First-principles data

crystal, symmetry, functional, E_form [eV atom⁻¹], measured
CoPd2ZrO6, Pmc21, r²SCAN+U, -1.64, -
CuFeHf2O6, P-1, r²SCAN+U, -2.77, -
Ni3O4, Cmmm, r²SCAN+U, -1.06, -
TlGaO3, P63/mmc, r²SCANh, -1.40, -
KTi2F7, I4/mmm, r²SCAN+U, -3.55, -
Zr2OSe3, P-3m1, r²SCAN+rVV10, -2.10, -
CaAgSe2, R-3m, r2SCAN meta-GGA, -1.12, -
trititanium pentaoxide, Cm, r²SCAN+U, -3.22, "Ti3O5 (monoclinic, C2/m): formation enthalpy = -2458 kJ/mol"
Cu4Fe2O5, Pc, r²SCANh, -1.03, -
W3BC2, P-6m2, r2SCAN meta-GGA, -0.06, -
Cu5Te2F, P21/c, r²SCAN+rVV10, -0.35, -
Zn3InSi, P4/mmm, r2SCAN meta-GGA, 0.15, -
CrNb2Se4, C2/m, r²SCAN+rVV10, -0.97, -
Sc2Si5Sb3, R-3m, r²SCAN+rVV10, -0.13, -
GeWO5, Pmc21, r2SCAN meta-GGA, -2.05, -
TiRuS3, R-3, r²SCAN+rVV10, -1.09, -